DFT results

Task: estimate the r²SCAN result for Cr2N (P-31m).
Answer: thermal pressure slope ∂Pth/∂T along a at 300 K 4.6 MPa/K, thermal pressure slope ∂Pth/∂T along b at 300 K 4.6 MPa/K and c-axis thermal pressure coefficient at 300 K 4.4 MPa/K

Task: estimate the r²SCAN result for L10 MnGa (P4/mmm).
Answer: thermal pressure slope ∂Pth/∂T along a at 300 K 5.1 MPa/K, thermal pressure slope ∂Pth/∂T along b at 300 K 5.1 MPa/K and c-axis thermal pressure coefficient at 300 K 4.3 MPa/K

Task: estimate the r²SCAN result for YAu2Si2 (I4/mmm).
Answer: thermal pressure slope ∂Pth/∂T along a at 300 K 5.4 MPa/K, thermal pressure slope ∂Pth/∂T along b at 300 K 5.4 MPa/K and c-axis thermal pressure coefficient at 300 K 5.2 MPa/K

Q: What does r²SCAN give for Ti2Si (I4/mcm)?
A: The thermal pressure slope ∂Pth/∂T along a at 300 K is 3.0 MPa/K, the thermal pressure slope ∂Pth/∂T along b at 300 K is 3.0 MPa/K and the c-axis thermal pressure coefficient at 300 K is 4.1 MPa/K.

Task: estimate the r²SCAN result for rhombohedral YOF (R-3m).
Answer: thermal pressure slope ∂Pth/∂T along a at 300 K 4.8 MPa/K, thermal pressure slope ∂Pth/∂T along b at 300 K 4.8 MPa/K and c-axis thermal pressure coefficient at 300 K 5.2 MPa/K

Q: What does r²SCAN give for Sr7Zr(BO3)6 (R-3)?
A: The thermal pressure slope ∂Pth/∂T along a at 300 K is 1.5 MPa/K, the thermal pressure slope ∂Pth/∂T along b at 300 K is 1.5 MPa/K and the c-axis thermal pressure coefficient at 300 K is 0.08 MPa/K.

Q: What does r2SCAN+U give for epsilon-TiO?
A: The thermal pressure slope ∂Pth/∂T along a at 300 K is 4.5 MPa/K, the thermal pressure slope ∂Pth/∂T along b at 300 K is 4.5 MPa/K and the c-axis thermal pressure coefficient at 300 K is 5.6 MPa/K.

Q: What does r²SCAN give for tetragonal Co3Pt5 (P4/mmm)?
A: The thermal pressure slope ∂Pth/∂T along a at 300 K is 7.8 MPa/K, the thermal pressure slope ∂Pth/∂T along b at 300 K is 7.8 MPa/K and the c-axis thermal pressure coefficient at 300 K is 7.3 MPa/K.

Q: What does r²SCAN give for orthorhombic Ca2Cu3O5 (Cmmm)?
A: The thermal pressure slope ∂Pth/∂T along a at 300 K is 4.3 MPa/K, the thermal pressure slope ∂Pth/∂T along b at 300 K is 4.0 MPa/K and the c-axis thermal pressure coefficient at 300 K is 4.3 MPa/K.

Q: What does r²SCAN give for orthorhombic Gd2TiO5 (Pnma)?
A: The thermal pressure slope ∂Pth/∂T along a at 300 K is 2.9 MPa/K, the thermal pressure slope ∂Pth/∂T along b at 300 K is 3.7 MPa/K and the c-axis thermal pressure coefficient at 300 K is 2.7 MPa/K.

Q: What does r²SCAN give for gamma-MoC?
A: The thermal pressure slope ∂Pth/∂T along a at 300 K is 4.1 MPa/K, the thermal pressure slope ∂Pth/∂T along b at 300 K is 4.1 MPa/K and the c-axis thermal pressure coefficient at 300 K is 4.6 MPa/K.

Task: estimate the r²SCAN result for MnP-type PtGe (Pnma).
Answer: thermal pressure slope ∂Pth/∂T along a at 300 K 5.5 MPa/K, thermal pressure slope ∂Pth/∂T along b at 300 K 5.3 MPa/K and c-axis thermal pressure coefficient at 300 K 5.9 MPa/K

Q: What does r2SCAN+rVV10 give for 1T-SnSe2 (P-3m1)?
A: The thermal pressure slope ∂Pth/∂T along a at 300 K is 1.6 MPa/K, the thermal pressure slope ∂Pth/∂T along b at 300 K is 1.6 MPa/K and the c-axis thermal pressure coefficient at 300 K is 0.61 MPa/K.

Q: What does r²SCAN give for MgGeO3 ilmenite?
A: The thermal pressure slope ∂Pth/∂T along a at 300 K is 4.1 MPa/K, the thermal pressure slope ∂Pth/∂T along b at 300 K is 4.1 MPa/K and the c-axis thermal pressure coefficient at 300 K is 3.9 MPa/K.

Q: What does r2SCAN+rVV10 give for W2SeS3 (P-6m2)?
A: The thermal pressure slope ∂Pth/∂T along a at 300 K is 1.8 MPa/K, the thermal pressure slope ∂Pth/∂T along b at 300 K is 1.8 MPa/K and the c-axis thermal pressure coefficient at 300 K is 0.57 MPa/K.

Task: estimate the r²SCAN result for orthorhombic BaSi2O5 (Pnma).
Answer: thermal pressure slope ∂Pth/∂T along a at 300 K 2.1 MPa/K, thermal pressure slope ∂Pth/∂T along b at 300 K 1.9 MPa/K and c-axis thermal pressure coefficient at 300 K 2.0 MPa/K

Task: estimate the r²SCAN result for MAX-phase V2GaC.
Answer: thermal pressure slope ∂Pth/∂T along a at 300 K 4.0 MPa/K, thermal pressure slope ∂Pth/∂T along b at 300 K 4.0 MPa/K and c-axis thermal pressure coefficient at 300 K 4.3 MPa/K

Task: estimate the r²SCAN result for hexagonal NbMnSi (P-62m).
Answer: thermal pressure slope ∂Pth/∂T along a at 300 K 3.5 MPa/K, thermal pressure slope ∂Pth/∂T along b at 300 K 3.5 MPa/K and c-axis thermal pressure coefficient at 300 K 3.6 MPa/K

Q: What does r2SCAN+rVV10 give for tetragonal AgCd2InS4 (I-42m)?
A: The thermal pressure slope ∂Pth/∂T along a at 300 K is 0.61 MPa/K, the thermal pressure slope ∂Pth/∂T along b at 300 K is 0.61 MPa/K and the c-axis thermal pressure coefficient at 300 K is 0.53 MPa/K.

Q: What does r²SCAN give for Ti2AlC MAX phase (P63/mmc)?
A: The thermal pressure slope ∂Pth/∂T along a at 300 K is 3.1 MPa/K, the thermal pressure slope ∂Pth/∂T along b at 300 K is 3.1 MPa/K and the c-axis thermal pressure coefficient at 300 K is 2.7 MPa/K.

Task: estimate the r²SCAN result for FeB-type TiSi (Pnma).
Answer: thermal pressure slope ∂Pth/∂T along a at 300 K 3.5 MPa/K, thermal pressure slope ∂Pth/∂T along b at 300 K 3.7 MPa/K and c-axis thermal pressure coefficient at 300 K 3.5 MPa/K

Q: What does r²SCAN give for CaNiGe2 (Cmcm)?
A: The thermal pressure slope ∂Pth/∂T along a at 300 K is 3.3 MPa/K, the thermal pressure slope ∂Pth/∂T along b at 300 K is 3.2 MPa/K and the c-axis thermal pressure coefficient at 300 K is 3.6 MPa/K.

Task: estimate the r²SCAN result for rhombohedral Hf2ZrN2 (R-3m).
Answer: thermal pressure slope ∂Pth/∂T along a at 300 K 4.0 MPa/K, thermal pressure slope ∂Pth/∂T along b at 300 K 4.0 MPa/K and c-axis thermal pressure coefficient at 300 K 4.0 MPa/K

Task: estimate the r²SCAN result for rhombohedral Gd3ScO6 (R-3).
Answer: thermal pressure slope ∂Pth/∂T along a at 300 K 3.2 MPa/K, thermal pressure slope ∂Pth/∂T along b at 300 K 3.2 MPa/K and c-axis thermal pressure coefficient at 300 K 2.7 MPa/K

Task: estimate the r²SCAN result for MnP-type RhAs.
Answer: thermal pressure slope ∂Pth/∂T along a at 300 K 5.6 MPa/K, thermal pressure slope ∂Pth/∂T along b at 300 K 5.3 MPa/K and c-axis thermal pressure coefficient at 300 K 5.9 MPa/K

Task: estimate the r²SCAN result for anatase TiO2.
Answer: thermal pressure slope ∂Pth/∂T along a at 300 K 4.2 MPa/K, thermal pressure slope ∂Pth/∂T along b at 300 K 4.2 MPa/K and c-axis thermal pressure coefficient at 300 K 3.0 MPa/K

Q: What does r2SCAN+U give for kagome-staircase Mn3V2O8?
A: The thermal pressure slope ∂Pth/∂T along a at 300 K is 3.3 MPa/K, the thermal pressure slope ∂Pth/∂T along b at 300 K is 2.4 MPa/K and the c-axis thermal pressure coefficient at 300 K is 2.3 MPa/K.

Q: What does r²SCAN give for CaHg2 (P6/mmm)?
A: The thermal pressure slope ∂Pth/∂T along a at 300 K is 3.6 MPa/K, the thermal pressure slope ∂Pth/∂T along b at 300 K is 3.6 MPa/K and the c-axis thermal pressure coefficient at 300 K is 3.4 MPa/K.

Task: estimate the r²SCAN result for Ta2GaC MAX phase (P6_3/mmc).
Answer: thermal pressure slope ∂Pth/∂T along a at 300 K 4.1 MPa/K, thermal pressure slope ∂Pth/∂T along b at 300 K 4.1 MPa/K and c-axis thermal pressure coefficient at 300 K 4.2 MPa/K

Q: What does r2SCAN+rVV10 give for tetragonal ordered CdTe0.5Se0.5 (P-4m2)?
A: The thermal pressure slope ∂Pth/∂T along a at 300 K is 0.57 MPa/K, the thermal pressure slope ∂Pth/∂T along b at 300 K is 0.57 MPa/K and the c-axis thermal pressure coefficient at 300 K is 0.52 MPa/K.

Task: estimate the r²SCAN result for Zn2PN3 (Cmc21).
Answer: thermal pressure slope ∂Pth/∂T along a at 300 K 3.0 MPa/K, thermal pressure slope ∂Pth/∂T along b at 300 K 3.3 MPa/K and c-axis thermal pressure coefficient at 300 K 2.4 MPa/K

Task: estimate the r²SCAN result for orthorhombic BiCuO3 (Pnma).
Answer: thermal pressure slope ∂Pth/∂T along a at 300 K 1.1 MPa/K, thermal pressure slope ∂Pth/∂T along b at 300 K 1.2 MPa/K and c-axis thermal pressure coefficient at 300 K 0.53 MPa/K